DFT results

crystal	case	method	remark	height above the topmost non-hydrogen atom of the adsorbate-free surface [Å]
amorphous HfO2 with 6.7 OH per nm²	Si atom (bonded to 2 H, and to 2 O and 2 Hf of the surface) of intact adsorbed SiH2, coverage 0.84 per nm²	r²SCAN+rVV10	one small patch, and a learned potential made the glass; at best metastable, as a reacted form is lower; a bond of the surface opens	-1.0